ordered Na0.5Li0.5IO3 (Pc, monoclinic) | MACE-MPA-0 (machine-learned potential) | minimum optical phonon frequency ω_min at the Γ point (imaginary modes negative) 18.99 cm-1
SnGeSi2O8 (Immm), +1.5% shear strain between [001] and [100] | DFT-PBEsol | minimum optical phonon frequency ω_min at the Γ point (imaginary modes negative) 132.3 cm-1 | one-third of the trace of the high-frequency dielectric tensor 3.995 | polarization-averaged long-wavelength refractive index 1.999